Q: What does DD-PBE0 give for KSe (space group Immm)?
A: The calculated direct band gap is 3.370 eV.

Task: estimate the r²SCAN result for CrB4 (space group Immm) (+0.8% uniaxial strain along [100]).
Answer: largest B–ligand distance in the first coordination shell 1.857 Å and average lateral strain -0.112 %

Q: What does GGA-PBEsol give for 15R-zinc sulphide (uniaxial [1-100] strain of -4.5%, laterally clamped)?
A: The lowest optical phonon frequency at Γ (imaginary shown as negative) is 45.00 1/cm, the mean electronic dielectric constant ε∞ is 6.074 and the orientationally averaged refractive index in the long-wavelength limit is 2.464.
As measured, unstrained ZnS (phase not stated) has an electronic permittivity of 5.2 (optical dielectric constant) and a refractive index of 2.36 (optical region).

Task: estimate the AM05 result for SnAg2MgSe4 (space group I-42m) ((100) in-plane biaxial strain of -0.5%).
Answer: average volume per atom 27 Å^3/atom

Task: estimate the PET-OMAD-S (machine-learned potential) result for AlCd3B8 (space group P6/mmm).
Answer: formation enthalpy 0.4 eV per atom

Task: estimate the PET-OMAD-S (machine-learned potential) result for Ru5Nb (space group P-62m) (remark: without LO-TO splitting).
Answer: maximum zone-center phonon frequency (no LO-TO splitting) 228 1/cm

Task: estimate the PET-MAD-S 1.6 (machine-learned potential) result for L11 PtPd (space group R-3m).
Answer: formation enthalpy -0.1 eV per atom

Task: estimate the r2SCAN+SOC result for AlZnMg2 (space group P63/mmc) (remark: doubtful: it includes the strain energy of another functional's geometry).
Answer: formation enthalpy 0.0 eV per atom

Task: estimate the GGA-PBEsol result for zinc sulphate (space group I-4) (remark: without LO-TO splitting).
Answer: maximum zone-center phonon frequency (no LO-TO splitting) 1086 1/cm

Task: estimate the rMS-RPBEl result for Si5CGe4 (space group I-4m2) (under 6 GPa pressure).
Answer: calculated band gap Eg 0.0 eV

Q: What does PET-OMat-S (machine-learned potential) give for CaSi3Ge (space group Fmm2) (remark: without LO-TO splitting)?
A: The maximum zone-center phonon frequency (no LO-TO splitting) is 316 1/cm.

Q: What does SCAN+rVV10 give for InZnAuSc (space group F-43m)?
A: The near-Fermi-level density of states (DOS, window half-width ≈ 0.2 eV) is 0.281 states/eV per atom and the Fermi-surface average of vF is 8.817 10⁵ m/s.

Q: What does GGA-PBEsol give for PdZrTiHf (space group P4mm)?
A: The average volume per atom is 18 Å^3/atom.

Q: What does PET-MAD-S 1.6 (machine-learned potential) give for B20 nickel monosilicide (+2.4% uniaxial deformation along [001])?
A: The strain energy is -0.247 meV atom⁻¹ and the longitudinal stress in uniaxial tension (+) or compression (−) is -0.506 GPa.

Task: estimate the TPSS result for MgZnO2 (space group Pmn21).
Answer: formation enthalpy -2.1 eV per atom

Task: estimate the PET-OMat-S (machine-learned potential) result for Ti3Cu2 (space group I4/mmm) (remark: without LO-TO splitting).
Answer: maximum zone-center phonon frequency (no LO-TO splitting) 294 1/cm

Q: What does HSE06+D3(BJ) give for MoWNb2S4Se4 (space group Pmm2)?
A: The formation enthalpy is -1.0 eV per atom.

Q: What does HSE03 give for AgRuTi4 (space group P4/mmm)?
A: The lowest optical phonon frequency at Γ (imaginary shown as negative) is 89.75 1/cm.

Q: What does MACE-MPA-0 (machine-learned potential) give for HgNiYSi2 (space group I-4m2)?
A: The average volume per atom is 18 Å^3/atom.

Task: estimate the HISS result for WMo2Ti3Ge2Si (space group Amm2).
Answer: near-Fermi-level density of states (DOS, window half-width ≈ 0.4 eV) 0.453 states/eV per atom, G_VRH 91.94 GPa, E_VRH 240.4 GPa, max. Γ phonon freq. (computed cell) 467.1 1/cm, mixing enthalpy with respect to P-62m Ti3Mo3Ge2Si and P-62m Ti3W3Ge2Si -1.893 meV atom⁻¹ and Poisson's ratio from the Hill-averaged bulk and shear moduli 0.307

Q: What does r²SCAN give for SnMo5 (space group Cmmm)?
A: The average volume per atom is 16 Å^3/atom.

Task: estimate the PET-OMAD-S (machine-learned potential) result for Na2BaSnCl6 (space group R3).
Answer: formation enthalpy -1.8 eV per atom

Task: estimate the MACE-MPA-0 (machine-learned potential) result for MgNaRbO2 (space group C2/c).
Answer: average volume per atom 17 Å^3/atom

Task: estimate the PET-OMat-S (machine-learned potential) result for In2Ir (space group I4/mcm) (remark: without LO-TO splitting).
Answer: maximum zone-center phonon frequency (no LO-TO splitting) 197 1/cm